DFT results

According to DFT-r2SCAN, Zr diffusion along the Σ5(310)[001] symmetric tilt GB in bcc Mo (remark: this method missed its lab check) has a substitutional zirconium energy relative to the most stable zirconium state there of 0.00 eV, an E(Zr_Mo + V_Mo pair) − E(most stable Zr state there) of 1.04 eV and an excess energy of interstitial or interstitialcy Zr over the most favorable Zr state there of 2.07 eV.

At the ωB97M-V/SMD//B3LYP-D4 level, Ge-Si bond breaking by OH⁻(aq) in SiGe modeled as a GeH2(SiH3)-SiH3 cluster (6 additional explicit water molecules, 1 M etchant, direct pathway without adduct formation) (remark: this method missed its lab check) shows a reactant complex (RC) electronic energy relative to infinitely separated reactants of -20.6 kJ/mol, an electronic energy of the intermediate (bond cleaved, new group on the center) relative to the separated reactants of 49.4 kJ/mol, an electronic energy of TS2 (H transfer) relative to the separated reactants of 77.6 kJ/mol and an electronic energy of the exit-channel complex relative to the separated-reactant asymptote of -21.5 kJ/mol.

According to r2SCAN+rVV10, ZrCl4 adsorbed on bare NiO(100) (coverage 0.73 per nm², intact) (remark: no Hubbard U) has a net Bader charge of the adsorbate of -0.13 e, a vacuum-level change caused by the adsorbate of 0.48 eV and an adsorbate magnetic moment, Hirshfeld spin analysis, magnitude of 0.01 Bohr magnetons.

According to PBEsol on r2SCAN geometries, the As PKA in As2GaIn (ZB with CuAu ordering, 2 Ga + 2 In nearest neighbours, 144-atom cell, 0 K, PKA direction [0.53 -1 -0.79], 57° off the nearest-neighbour bond, straight-line miss distance 1.5 Å at the In atom 4.7 Å ahead, single run at 11.9 eV) (remark: not checked against measurements) has a stored energy E_stored of the displacement damage after structural relaxation of 5.21 eV.

According to ωB97X-D3(BJ), the gas-phase abstraction SnCl2 + GeH3 → SnCl + GeH3Cl has a Hirshfeld stockholder charge on the first product's tin atom of 0.26 e, a distance between the newly bonded Ge and Cl atoms in the second product of 2.15 Å, a Mayer's bond order for the new germanium-chlorine bond in the second-listed product of 1.01 and a Hirshfeld partial charge q(Ge) in the second product of 0.33 e.

At the r2SCAN+rVV10 on rescaled rev-vdW-DF2 geometries level, substitutional Mn replacing one Ti atom at a depth of 2.2 Å beneath the TiN(100) surface (remark: the same calculation in rev-vdW-DF2 missed its lab check on pure metals) shows a substitutional incorporation energy of an isolated Mn atom, with the displaced Ti placed in solid Ti of -0.69 eV and an E_seg (vs. equivalent site 4.2 Å deep, negative when this site is preferred) of -0.16 eV.

At the DD-PBE0 on HSE06 geometries level, a defect pair of a S dopant on a N site and a Mg dopant on an Al site in w-aluminium nitride (charge +1, spin 1/2, about Cs symmetry, nucleus: S with 3 Al at 2.19 to 2.22 Å and 1 Mg at 2.35 Å, part of the defect, 3.16 Å from the atom with the most spin) (remark: the isotropic part lacks core polarization) shows an A_iso(³³S) of 9.24 MHz and a dipolar part T of the ³³S hyperfine tensor (A∥ = A_iso + 2T) of 6.21 MHz.

At the DFT-r2SCAN level, interstitial O near the interfaces of the HfO2/SiO2/Si(110) structure (0.9 Å into the amorphous SiO2 from interface 3, the second interface of SiO2 with HfO2, bonded to 1 Hf + 1 O + 1 Si at charge 0, bonded to 1 Hf + 1 Si at charge -2) (remark: one site in one model; one charge is only metastable; includes a wider rearrangement of the stack; not converged with the cell's size; the same calculation in HSE06 missed its lab check) shows a thermodynamic charge-state transition energy (0/-2) from the top of the silicon valence band of -0.63 eV.

According to r2SCAN ΔSCF, an In atom (neighbours O at 2.03, 2.03, 2.16, 2.21 and 2.30 Å; nearest metal In at 3.11 Å; 2.54 Å from the defect) at interstitial H (charge +1; as a hydroxyl; nearest metals In at 2.5 Å, In at 2.6 Å, In at 2.7 Å, In at 2.8 Å and Zn at 2.9 Å) in amorphous In-Zn oxide (In:Zn = 5:1) (remark: not checked against measurements; a learned potential made the glass; without the cell's charged background, about 0.2 eV higher per unit of positive charge) has an E_B(In 3d) − ⟨E_B(In 3d, defect-free film)⟩ of 0.36 eV.

At the DFT-PBEsol level, the polar Pca2₁ phase of ZrO2 with 3.12 cat.% Ca and 6.25 cat.% Nb (fully relaxed at zero stress, one Zr29Nb2CaO64 special quasirandom structure, uniform switching path that exchanges the polar and spacer layers) (remark: not checked against measurements) shows an energy of the switched state relative to the initial state, with the dopant sites unchanged of -0.3 meV per formula unit and a P_s = ΔP/2 along the c axis of 54.6 μC cm⁻².

According to PBE0-D3(BJ) on r2SCAN+rVV10 geometries, the reaction Si-Si + HCl → Si-Cl + H-Si of one molecule with one Si-Si bond in SiOₓ glass (x = 1.75, simulated as Si40O70) (at a 2.29 Å bond chosen as representative, where the Si under attack is bound to 3 O and 1 Si and the departing Si to 3 O and 1 Si, the latter's back bonds at 108°, 109° and 111° to the bond) (remark: the same calculation in r2SCAN+rVV10 missed its lab check on reaction energies; the glass is a bond-switching model) has a reaction energy relative to the gas-phase molecule and the pristine glass (negative = exothermic) of 0.53 eV.

According to DFT-HSE06, a defect pair of a Mn dopant on a Ga site and a B dopant on a Ga site in wurtzite gallium mononitride (charge +1, spin 3/2, about C1 symmetry, nucleus: Ga with 4 N at 1.93 to 2.01 Å, 3.17 Å from the atom with the most spin) (remark: the isotropic part lacks core polarization) has a smallest-magnitude principal value of the ⁶⁹Ga hyperfine tensor of 18.7 MHz, a gallium-69 hyperfine parameter along the principal axis of second-strongest coupling of 18.9 MHz and a ⁶⁹Ga principal hyperfine coupling constant (largest in magnitude) of 22.1 MHz.

According to ωB97M-V//ωB97X-D3(BJ), the gas-phase dissociative ionization e⁻ + PCl2(NiPr2) → PCl2⁺ + NiPr2 + 2 e⁻ (remark: not checked against measurements) has a reaction threshold energy from thermochemistry at 0 K of 11.64 eV.

At the dielectric-dependent r2SCAN hybrid on r2SCAN geometries level, O on Sb's site at the Sb core of the 90° Shockley partial in AlSb (F-43m) (Burgers vector 1/6⟨112⟩, line along ⟨110⟩, glide plane (111), core structure: glide set, with the double-period reconstruction, one defect per 17.5 Å of line) (remark: the same calculation in r2SCAN missed its lab check in Si; includes the potential of a charged line, which depends on the cell) shows a defect–dislocation binding energy for q = -1, positive for attraction of 2.48 eV.

At the PBEsol ΔSCF on r2SCAN+rVV10 geometries level, a C atom (bonded to 3 H and N; one of 4 alike) of intact adsorbed SiMe2(NMe2)2 on uncovered (111) face of palladium (adsorbate coverage of 0.95 per nm²) (remark: not checked against measurements) shows a work-function-corrected C 1s BE shift (adsorbate-free surface Φ added) relative to C bonded to 3 H and N in gas-phase Me2Si(NMe2)2 of -0.30 eV.

At the DFT-r2SCAN level, an O atom (of a hydroxyl; neighbours Ga at 1.86 Å (which has 5 O), Ga at 2.02 Å (5 O); H at 1.054 Å; 1.05 Å from the defect) at an O vacancy with two H 2.1 and 4.1 Å away (charge +2; as one H on metal and a hydroxyl; the missing O was bonded to 1 In and 2 Ga; the metals nearest to the vacant site are Ga at 2.4 Å, In at 2.5 Å, Ga at 2.6 Å, In at 3.2 Å and In at 3.3 Å) in amorphous InGaZnO_x (In/Ga/Zn molar ratio 3/2/1) (remark: such values missed their lab check; a learned potential made the glass; the sign means little, as η is near 1) shows a C_Q(¹⁷O) of 3.35 MHz and a quadrupolar asymmetry parameter η_Q of 0.97.